Calculated properties

1. HfF₄(100) with a single extra HfF₄ formula unit, reaction Hf(OCH3)4* → Hf(OCH3)4(g) at the added Hf atom (originally bonded to 6 F), 1.52 nm² supercell: ωB97M-V//r2SCAN+rVV10 (remark: not checked against measurements) ΔE_des of the etch product 3.46 eV
2. reaction Hf(NH3)Cp2* → HfCp2* + NH3* on Hf/N-terminated HfN(100): rev-vdW-DF2 (remark: this method puts whole depositions too far uphill) energy of reaction with all species adsorbed separately -0.33 eV
3. reaction Al(CH3CH(CH2)CH3)3(g) + NiCp(NO)(g) → NiAl(s) + 4/5 CpH(g) + CH3CH(CH3)CH3(g) + 2 CH3C(CH2)CH3(g) + CO(g) + 3/5 H2(g) + 1/2 N2(g): ωB97M(2) with measured sublimation enthalpies and rev-vdW-DF2's formation energy of the solid (remark: the same calculation in ωB97M-V missed its lab check) ΔH_298K for the reaction -1.63 eV
4. Hf/C co-substituted B1-Al₀.₆₇Sc₀.₃₃N (Hf on 2.08% of cation sites, C on 2.08% of anion sites), zero stress, one Al₃₁Sc₁₆HfCN₄₇ special quasirandom structure (SQS): HSE06 on r2SCAN+rVV10 geometries (remark: not checked against measurements) ΔEv relative to wurtzite (anion alignment) 0.68 eV, conduction band minimum relative to that of the wurtzite phase, anion-aligned -1.03 eV
5. β-Si3N4(0001) with 6.0 NH2 and 6.0 NH per nm², band of the Ru-C stretch of CH bonded to two C and Ru (2 modes per cell) at the reacting site after the step N-H* + RuCp2 → N-Ru(C5H5)* + CpH, 1.5 nm² cell: r2SCAN+rVV10 (remark: the product may have lower forms) avg. bond length (stretching bonds) 2.114 Å, axial component of the bond's Cartesian interatomic force constant 8.6 eV/Å²
6. a-In-Zn-O (cation ratio In:Zn = 5:1), O atom (neighbours In at 2.09 Å (which has 6 O), In at 2.09 Å (6 O), In at 2.13 Å (6 O)), quenched structure 1, no defects, broadening of 1 eV, energy axis shifted so the ZnO peak matches experiment: r2SCAN with a full core hole (remark: such values missed their lab check; a learned potential made the glass) O K-edge onset energy (σ = 0.25 Mb) 531.25 eV, centre of gravity of the oxygen K-edge X-ray absorption spectrum over 528–548 eV 537.99 eV, O K-edge XAS peak position (1st of 2 peaks) 533.1 eV, position of the 2nd of 2 oxygen K-edge absorption peaks 537.5 eV
7. rutile SnO₂ (P4₂/mnm), Ru dopant on a Sn site, charge 0, spin 1, about D2h symmetry, nucleus: O with 3 Sn at 2.05 to 2.06 Å, 3.81 Å from the atom with the most spin, mean of 4 alike: hybrid DFT (HSE06) ¹⁷O A_iso -0.85 MHz, ¹⁷O dipolar hyperfine coupling T (A∥ = a_iso + 2T) -0.34 MHz, e²qQ/h for ¹⁷O 6.55 MHz, asymmetry of the EFG tensor 0.07, Voronoi spin population of the atom 0.002 electrons, p-projected spin magnetization within the atom's PAW sphere 0.001 electrons
8. MoOCl₄ on Si-terminated Mo₃Si(110) with 14.8 H atoms per nm² preadsorbed, supercell area of 1.35 nm²: rev-vdW-DF2 (remark: the layer rearranges into a higher form than its reference, and a lower one may exist; it may split as it lands) smallest bond length between Mo of the adsorbate and Si of the surface 2.50 Å, d_min(Mo_ads-Mo_surf) 2.53 Å, smallest bond length between Cl of the adsorbate and Mo of the surface 2.52 Å, smallest bond length between Cl of the adsorbate and Si of the surface 2.19 Å, smallest bond length between O of the adsorbate and Si of the surface 1.67 Å, smallest bond length between O of the adsorbate and Mo of the surface 2.17 Å
9. deposition of Ti₅Si₄(s) from 5 Ti(N(CH₃)₂)4(g) and 4 SiHCl₃(g) with release of 20 CH₃NCH₂(g), 6 H₂(g) and 12 HCl(g): optB88-vdW//rev-vdW-DF2 (remark: this method missed its lab check, putting depositions too far uphill) electronic energy of reaction 36.30 eV, ΔG_rxn (200 °C, each gas at 1 bar) 13.40 eV, ΔG_rxn (300 °C, each gas at 1 bar) 9.34 eV, ΔG_rxn (400 °C, each gas at 1 bar) 5.27 eV
10. Ge substituting for Cu at the coincidence interface of Al-terminated θ-CuAl2(001) with two sheets of graphene, one solute atom per 1.08 nm², matched at 3:20 surface cells, rotated by 15°, graphene strained by 3.5% and -0.4%: r2SCAN+rVV10 (remark: not checked against measurements; an idealized interface, with no sites tried inside the graphene) lowest segregation energy, referenced to a substitutional site in bulk CuAl₂ (negative values favour segregation) -0.40 eV
11. transition state in the aqueous cleavage of the Ge-H bond of GeH2(GeH3)-H (a cluster model of germanium) by acid hydrolysis with H3O⁺, 3 further explicit waters, etchant at 1 mol/L, direct path with no adduct; at this point: Ge-O forms, Ge-H breaks and 2 H transfers: ωB97M-V/SMD//B3LYP-D4 Wiberg bond index (WBI) for the Ge-H bond to the departing group 0.40, IAO net charge q(Ge) of the central atom 0.49 e, charge of the departing H atom in the intrinsic atomic orbital basis -0.14 e, Wiberg index for the partially formed Ge-O bond 0.23
12. clean Cu(100) surface, surface Cu atom (bonded to 2 H and 8 Cu; 0.1 Å above the adsorbate-free surface's top heavy atom) beside the adsorbed product of the step H2 → H* + H* (H2 dissociates at a bond to H), 0.99 nm⁻² coverage: r2SCAN ΔSCF on r2SCAN+rVV10 geometries (remark: the product may have lower forms) Cu 2p3/2 binding energy (referenced to the Fermi level, calibrated to one measured line) 932.79 eV, Cu 2p3/2 CLS relative to the substrate component -0.01 eV, Cu 2p3/2 XPS shift due to initial-state effects, measured from the substrate's own peak -0.21 eV, Cu 2p3/2 XPS shift due to final-state effects, measured from the substrate's own peak 0.20 eV
13. amorphous In-Ga-Zn-O (In:Ga:Zn = 4:1:1), O atom (bonded to 2 In and 1 Ga; 3.29 Å from the defect) at an O vacancy (charge 0; the missing O was bonded to 3 In; nearest metals In at 1.5 Å, In at 2.3 Å, In at 2.8 Å, In at 3.8 Å and In at 3.9 Å): HSE06 on r2SCAN geometries (remark: such values missed their lab check; a learned potential made the glass; includes a lasting rearrangement of the glass) ¹⁷O NMR quadrupolar coupling parameter C_Q 5.88 MHz
14. iridium thermal ALD on the Ir(100) surface by alternating Ir(CH₂CHCH₂)₃ and N₂H₄ pulses, doses: 10 Pa for 2 s then 100 Pa for 10 s, with 5 s purges: a mean-field microkinetic model on optB88-vdW//rev-vdW-DF2 (worse than guessing on published processes) (remark: this model missed its lab check; the model has no sink for the precursor's carbon, so any that stays limits growth; saturation is unsure, as dense layers rebuild the surface; self-limited growth) net growth per cycle of iridium at a deposition temperature of 400 °C 0.99 atoms/nm²
15. zinc-blende GaP (F-43m), O on P's site next to Zn on Ga's site, charge -1, spin 1/2, about Cs symmetry, nucleus: Ga with 4 P at 2.35 to 2.37 Å, 3.92 Å from the atom with the most spin, mean of 2 alike: PBEsol on HSE06 geometries (remark: this charge is never the stable one) Voronoi spin population of the atom 0.025 electrons
16. zinc oxide ZnO, Rh dopant on a Zn site, charge 0, spin 3/2, about C3v symmetry, nucleus: Rh with 4 O at 2.11 to 2.14 Å, part of the defect and with the most spin: hybrid DFT (HSE06) (remark: transition-metal guests' couplings missed their lab check; the orbital term is left out, and may be large) isotropic ¹⁰³Rh hyperfine coupling a 58.3 MHz, anisotropic ¹⁰³Rh hyperfine constant b (A∥ = a + 2b) 0.89 MHz
17. intermetallic CaAg₂ (Imma): r2SCAN with spin–orbit coupling + Boltzmann transport (remark: the same calculation in r2SCAN missed its lab check) a-axis phonon-limited resistivity at 673 K 13.6 uOhm cm, b-axis phonon-limited resistivity at 673 K 24.9 uOhm cm, phonon-limited electrical resistivity along c at 673 K 19.4 uOhm cm, average electrical resistivity over crystal directions at 673 K, phonon scattering only 18.1 uOhm cm
18. a-In-Ga-O (cation ratio In:Ga = 1:2), O atom (bonded to 3 In and 1 Ga; 2.58 Å from the defect) at an O vacancy (charge 0; the missing O was bonded to 1 In and 2 Ga; nearest metals Ga at 1.5 Å, In at 1.9 Å, Ga at 2.4 Å, In at 3.2 Å and Ga at 3.6 Å): DFT (r2SCAN) (remark: such values missed their lab check; a learned potential made the glass) ¹⁷O NMR quadrupolar coupling parameter C_Q 3.75 MHz, asymmetry ηQ of the quadrupole coupling tensor 0.74
19. OH–Si(111) with one OH on every atop site, band of the bend of OH bonded to Hf and Si (2 modes per cell) at the reacting site after the step O-H* + HfCl4 → O-HfCl3* + HCl, 1.2 nm² surface cell: DFT (PBEsol) (remark: not checked against measurements; an idealized termination; the product may have lower forms) IR intensity per cell from the dynamic dipole normal to the surface 170 km/mol
20. the reactant complex of the gas-phase protolysis Ir(acac)(cod) + (CH3)3CNH2 → Ir((CH3)3CNH)(cod) + Hacac, singlet; Hacac: acetylacetone (enol), acac: acetylacetonate, cod: 1,5-cyclooctadiene: r2SCAN-D4//ωB97X-D3(BJ) (remark: not checked against measurements) enthalpy change from the free reactants at 298 K -22.1 kJ mol⁻¹
21. amorphous In-Zn oxide (In:Zn = 1:3), Zn atom (bonded to 4 O and 1 H; to 5 O without the defect; 2.04 Å from the defect) at an O vacancy holding one H (charge +1; as H on metal; the missing O was bonded to 1 In and 3 Zn; nearest metals Zn at 1.7 Å, Zn at 2.2 Å, In at 2.2 Å, Zn at 2.5 Å and Zn at 3.2 Å): LAK on r2SCAN geometries (remark: such values missed their lab check; a learned potential made the glass) QCC C_Q for Zn-67 -9.5 MHz
22. a-In-Ga-O (cation ratio In:Ga = 1:5), Ga atom (bonded to 5 O; 2.79 Å from the defect) at interstitial H (charge -1; as a hydroxyl; nearest metals Ga at 2.3 Å, Ga at 2.8 Å, Ga at 2.8 Å, Ga at 2.8 Å and Ga at 3.2 Å): DFT (r2SCAN) (remark: such values missed their lab check; a learned potential made the glass; the structure isn't a minimum in HSE06; metals trap two of the electrons, and in HSE06 such forms are almost never as stable as charge +1) ⁷¹Ga QCC (C_Q) -9.9 MHz, asymmetry ηQ of the quadrupole coupling tensor 0.63
23. zircon-type HfSiO₄, pair made of a B dopant on a Si site and Si on the Hf site, charge -2, spin 1/2, about Cs symmetry, nucleus: O with 1 Si at 1.61 Å and 1 Hf at 2.10 Å, 2.37 Å from the atom with the most spin, mean of 2 alike: r2SCAN on HSE06 geometries e²qQ/h for ¹⁷O -3.22 MHz, Voronoi spin population of the atom 0.054 electrons
24. lone Pt adatom on stepped Al(111) at the B step (triangular microfacet): r2SCAN+rVV10 (remark: this method missed its lab check on metal adatoms; the adatom is metastable, as it's lower once it enters or rearranges the surface) ΔE_ads at the bottom of the step, from the free atom (negative for exothermic adsorption) -7.593 eV
25. interstitial oxygen in low-density amorphous InGaZnO₄ (5.24 g/cm³), site-averaged value: hybrid DFT (HSE06) (remark: a learned potential made the glass; not checked against measurements; it may sooner change its charge at some sites; a lower hop is often missed; the sites that gave a value needn't be typical) lowest single-hop barrier (charge -2, the spare oxide ion moves on) 0.90 eV
26. aluminum nitride AlN, Ti dopant on an Al site, charge 0, spin 1/2, about Cs symmetry, nucleus: Al with 4 N at 1.87 to 1.90 Å, 3.13 Å from the atom with the most spin, mean of 2 alike: hybrid DFT (HSE06) (remark: the isotropic part lacks core polarization) ²⁷Al Fermi contact coupling A_iso 10.5 MHz, axial part b of the aluminum-27 hyperfine interaction (A∥ = A_iso + 2b) 0.99 MHz
27. amorphous In-Ga-Zn-O (In:Ga:Zn = 1:3:2), Zn atom (bonded to 5 O; 3.90 Å from the defect) at an O vacancy (charge 0; the missing O was bonded to 1 In and 2 Ga; nearest metals Ga at 1.8 Å, In at 1.8 Å, Ga at 2.8 Å, Ga at 3.3 Å and Zn at 3.3 Å): DFT (r2SCAN) (remark: not checked against measurements; a learned potential made the glass; with the core hole its sign may differ) initial-state ΔBE(Zn 1s) vs. the Zn mean in the defect-free film -0.10 eV, Zn 1s binding energy shift in the initial-state approximation, relative to the same atom without the defect -0.47 eV
28. BP (F-43m) with C on 3.12% of the B sites (1.3×10²¹ cm⁻³), periodic array of neutral dopants, at the undoped r2SCAN lattice, no spin-orbit coupling: HSE06 on r2SCAN geometries (remark: not checked against measurements; the Fermi level is uncertain) EF relative to the CB edge 0.223 eV
29. WOCl₄/CoSi₂(111) adsorption system, bare substrate with Si-Co-Si trilayer termination, associative (non-dissociative) adsorption at 0.91 nm⁻²: r2SCAN+rVV10 (remark: not checked against measurements; partly dissociated, with a bond stretched by over 18%; at best metastable, as a reacted form is lower in r2SCAN+rVV10) adsorption energy, defined as E(adsorbate/surface) − E(surface) − E(free adsorbate) -2.27 eV
30. bare TiN(100), C atom (in C4H10O3P; bonded to 2 H, C and P) of reacted BuPO3H2 (split into C4H10O3P (on Ti) and H (on Ti)), coverage 0.56 per nm²: r2SCAN+rVV10 (remark: other products may be lower) interatomic distance between bonded C and H atoms 1.09 Å, C–C bond length 1.53 Å, interatomic distance between bonded C and P atoms 1.80 Å, z − z(top heavy atom of the adsorbate-free surface) 4.4 Å
31. α-quartz SiO₂ (P3₂21), pair made of a F dopant on an O site and a Hf dopant on a Si site, total magnetic moment 1 μB for q = 0 and 0 μB for q = -1, metastable configuration at q = -1: DD-r2SCAN + one-dimensional multiphonon theory with HSE06 coupling (remark: it has rearranged away from the named sites; one charge is never the lowest (negative U); one vibration describes it poorly; such values missed their lab check badly, and real capture can be far faster) direct MPE electron capture cross section at room temperature (initial charge 0) 1.6e-19 cm²
32. monoclinic ZrO₂, pair made of a La dopant on a Zr site and a Nb dopant on a Zr site, charge +1, spin 1/2, about C1 symmetry, nucleus: Zr with 7 O at 2.03 to 2.26 Å, 2.26 Å from the atom with the most spin: PBEsol on HSE06 geometries (remark: a lower, rearranged state exists; the isotropic part is numerically unsure by about 3 MHz; the isotropic part lacks core polarization) ⁹¹Zr Fermi contact term A_iso 4.44 MHz